{"compound": "diffusion of the B interstitial or interstitialcy along the Σ3 (111)[1-10] symmetric tilt grain boundary in diamond-cubic Si", "system": "charge 0", "method": "DD-PBE0", "remark": "not checked against measurements; a filled level lies in the conduction band, so the defect's own charge may not be the cell's; its electronic state is unsure", "change in defect formation energy on segregation from bulk Si (negative values favour segregation) [eV]": -0.29}